First-principles data

At the PET-MAD-S 1.6 (machine-learned potential) level, the point defect Sn_As in hexagonal As3Sb3Sc10 (P-62m, hexagonal) (1 in every 6 substituted) shows a substitution energy of 1.0 eV. According to SCAN+rVV10, the point defect Hf_Ti in cubic Ni7Ti (Fm-3m, cubic) (1 in every 4 substituted) (remark: doubtful: it includes the strain energy of another functional's geometry) has a substitution energy of 0.1 eV. According to PET-OMat-S (machine-learned potential), the point defect In_Ti in trigonal PtS4Ti (P-3m1, trigonal) (1 in every 4 substituted) (remark: doubtful: it includes the strain energy of another functional's geometry) has a substitution energy of 3.4 eV. According to PET-OMat-S (machine-learned potential), Pt substituting for Ru in YRu2Ga2B (P4/mmm) (1 in 8) has a substitution energy of 0.0 eV. At the r2SCAN meta-GGA level, the point defect Bi_Fe (13-fold site) in ε-Al8Fe5 (1 in every 10 substituted) shows a substitution energy of 3.4 eV. At the PET-OMat-S (machine-learned potential) level, the point defect Cu_V in AlCV2 MAX phase (1 in every 16 substituted) shows a substitution energy of 2.6 eV. At the HSE06 hybrid DFT level, the point defect Cl_O (site 6 of 7) in rhombohedral K3Na3Nb8O35P5 (R32, rhombohedral) (1 in every 35 substituted) (remark: doubtful: it includes the strain energy of another functional's geometry) shows a substitution energy of 3.9 eV. At the r2SCAN meta-GGA level, the point defect Ba_Sr in tetragonal CuO2Sr (1 in every 8 substituted) shows a substitution energy of 0.7 eV. According to DFT-LDA, the point defect Bi_Au in cubic AuMn2S4 (Fd-3m, cubic) (1 in every 4 substituted) (remark: doubtful: it includes the strain energy of another functional's geometry) has a substitution energy of 0.9 eV. According to r2SCAN+rVV10, the point defect Sb_Al in Cu2Sb-type AlGeMn (P4/nmm, tetragonal) (1 in every 8 substituted) has a substitution energy of 1.7 eV. According to DFT-LDA, the point defect Ta_Ti in cubic Cu4PtTi (F-43m, cubic) (1 in every 4 substituted) (remark: doubtful: it includes the strain energy of another functional's geometry) has a substitution energy of 0.5 eV. At the HSE06 hybrid DFT level, the point defect Ir_Al in trigonal AlCo2Si2 (P-3m1, trigonal) (1 in every 6 substituted) shows a substitution energy of 2.4 eV.